compound & symmetry & case & functional & remark & maximum local spin moment [μB] \\
\hline
VInF3 & C2/m & (110) surface, 11.1 Å film & PBEsol & - & 1.933 \\
VRb$_{2}$Cl$_{3}$F & No. 71 & - & HISS & not the ground state & 2.459 \\
CuMn$_{4}$S$_{8}$ & No. 216 & (0 0 1) face, 9.2 Å film & HSEsol & not the ground state & 3.775 \\
Ru$_{3}$TiBa$_{4}$O$_{12}$ & No. 166 & - & HSE06 & - & 1.263 \\